Computed values

At the MGGAC level, InGaPSb [No. 156] shows a density of states within about 0.2 eV of the Fermi level of 0.062 states/eV per atom. According to HSE06, Hf2TaNbGe2 [No. 115] has an energy of formation of -0.7 eV per atom. At the PBEsol level, Sc6YInO12 [No. 148] (remark: without LO-TO splitting) shows a top optical phonon of 645 cm⁻¹. At the r²SCAN+rVV10 level, BaRuNiAs2 [No. 119] shows a volume of 20 Å³ per atom. According to PET-OMAD-S (machine-learned potential), Pb6S5 [No. 12] (remark: without LO-TO splitting) has a top optical phonon of 223 cm⁻¹. According to r²SCAN, HgIn4As4Se [No. 160] has a lowest optical phonon at the zone centre (negative if imaginary) of 20.88 cm⁻¹. According to HSE06, CaBiTe3 [C2/m] (remark: doubtful: it relaxed to a cell whose proportions differ from the given one's by over 8%) has a lowest optical phonon at the zone centre (negative if imaginary) of 33.38 cm⁻¹. According to r²SCAN, Mg2CdZnTeSe3 [No. 25] has an energy of formation of -1.0 eV per atom. At the LDA level, Mg3InN3 [No. 123] shows a computed band gap of 0.0 eV. According to PBEsol, CsLi2BiBr6 [No. 148] has an elastic Debye temperature of 127.5 K. According to vdW-DF3-opt2, KAgCu2Br4 [No. 23] has a volume of 27 Å³ per atom. At the r²SCAN+D3(BJ) level, In2Sb2S3Se3 [No. 160] (+1% biaxial strain in the (0001) plane) shows a lattice constant a of 3.974 Å, a lattice constant c of 54.99 Å, a density of 5.341 g/cm³, a mean distance to the nearest neighbour of 2.691 Å, a shortest distance from Sb to its first shell of neighbours of 2.661 Å and a longest distance from Sb to its first shell of neighbours of 2.987 Å. According to HSE06, CdGaSbSe [R3m] has a volume of 29 Å³ per atom. At the WC level, Zr2WAu [No. 225] (remark: doubtful: it includes the strain energy of another functional's geometry) shows an energy of formation of -0.2 eV per atom. At the PET-OMAD-S (machine-learned potential) level, CsKCd2As2 [No. 99] shows a lowest optical phonon at the zone centre (negative if imaginary) of 60.32 cm⁻¹, a mean lattice thermal conductivity at 300 K of 1.287 W/(m K), a lattice thermal conductivity across the c axis at 300 K of 1.712 W/(m K), a lattice thermal conductivity along the c axis at 300 K of 0.437 W/(m K) and a mean lattice thermal conductivity at 300 K with a single isotope of each element of 1.290 W/(m K). At the r²SCAN+SOC level, Ga2AlBP4 [No. 121] shows a computed smallest direct gap of 1.411 eV.